According to r2SCAN on HSE06 geometries, the Mn-vacancy pair (MnGa–VN) in wurtzite GaN in P63mc, #186 (charge 0, spin 5/2, about Cs symmetry, nucleus: Ga with 4 N at 1.94 to 1.97 Å, 5.13 Å from the atom with the most spin) (remark: the isotropic part lacks core polarization; in a test radical the isotropic part was over 25% off the all-electron value) has a Fermi contact term for ⁶⁹Ga of 6.44 MHz and a b(⁶⁹Ga) (axial hf term, A∥ = a + 2b) of 0.62 MHz.

According to PBEsol on HSE06 geometries, the Ga-Ga pair (GaAs–GaAs) in zinc blende GaAs (charge +1, spin 1/2, about Cs symmetry, nucleus: Ga with 2 As at 2.42 Å and 2 Ga at 2.43 to 2.63 Å, 2.63 Å from the atom with the most spin) (remark: the ground state is unsure; the isotropic part lacks core polarization) has a Fermi contact term for ⁶⁹Ga of -25.7 MHz and a b(⁶⁹Ga) (axial hf term, A∥ = a + 2b) of -1.07 MHz.